Calculated properties

According to PW91, Co1 Fe1(010) (Cmmm) (10.0 Å slab) has a net moment of 2.2 μB/atom.
According to DFT-r2SCAN, Co3 Fe2 Pt1 (Pmm2) has a net moment of 1.9 μB/atom.